* reaction SiN(CH3)2* → N(CH3)2* + Si* on Ni/Si-terminated NiSi(010) (axes b < a < c): rev-vdW-DF2 N-Si distance in the transition state (breaking bond) 2.67 Å, magnitude of the transition state's imaginary frequency (rigid slab) 135 cm-1, net Bader charge on the adsorbate in the transition state -0.36 e, zero-point correction to the forward barrier -0.04 eV